{"formula": "RbNaTa₂O₆", "sg": "P4/mmm", "xc": "HSE06", "theoretical minimum direct energy gap [eV]": 3.78}
{"formula": "La3RhSn", "sg": "Pnma", "xc": "r²SCAN", "total magnetic moment per atom [μB per atom]": 0.1}
{"formula": "Ag₂HgGeS₄", "sg": "I-42m", "xc": "HSE06", "theoretical Eg [eV]": 1.3}
{"formula": "orthorhombic CaHfO₃", "sg": "Pnma", "xc": "r²SCAN", "lattice thermal conductivity along the a axis at 300 K from the Boltzmann transport equation with r2SCAN [W/mK]": 4.47, "component of the lattice thermal conductivity tensor along b at 300 K (DFT-r2SCAN, BTE) [W/mK]": 5.04, "lattice thermal conductivity κL in the c direction at 300 K from the phonon BTE with the r2SCAN functional [W/mK]": 5.24, "phonon mean free path at which the normalized cumulative κL reaches 0.5 (BTE with r2SCAN, T = 300 K) [nm]": 31.3, "mean κ_lat at 300 K with no phonon–isotope scattering (r2SCAN phonon BTE) [W/mK]": 4.95, "relative weight of four-phonon processes in the scattering of heat-conducting phonons at 300 K (r2SCAN Boltzmann transport) [%]": 9.9}
{"formula": "Ce₂NiRu₃Si₄", "sg": "P-4m2", "xc": "r²SCAN", "density [g/cm3]": 7.47, "energy relative to competing phases [meV atom⁻¹]": 34, "cohesive energy Ec [eV per atom]": 5.90, "N(EF) [per eV per atom]": 0.61}
{"formula": "(110)-oriented Ga₂BiAs surface", "sg": "I-42d", "xc": "r2SCAN+rVV10", "ionization potential (IP) [eV]": 4.6}
{"formula": "AgGaSnSe₄", "sg": "I-4", "xc": "r²SCAN", "bulk modulus B [GPa]": 31}
{"formula": "Fe₆SiB₂", "sg": "Immm", "xc": "r²SCAN", "E_f [eV per atom]": -0.2}
{"formula": "Hf2Zn", "sg": "I4/mmm", "xc": "r2SCAN, from the optical spectrum", "Drude plasma energy ħω_p [eV]": 4.30}
{"formula": "AlTi₃N₄", "sg": "Pm-3m", "xc": "r²SCAN", "bulk modulus B [GPa]": 287}
{"formula": "LiInTe₂", "sg": "I-42d", "xc": "r2SCAN with independent particles and HSE06's gap, at long wavelengths", "zero-frequency birefringence at the independent-particle level": 0.003, "static refractive index in the independent-particle approximation": 2.58}
{"formula": "Be₂C", "sg": "Fm-3m", "xc": "derived from AMSET without the carriers' screening of phonons (r2SCAN's bands fitted to HSE06's, with spin-orbit coupling), and from the phonons' Boltzmann equation (r2SCAN+rVV10)", "maximum n-type thermoelectric figure of merit at 300 K using the computed κL": 0.0094}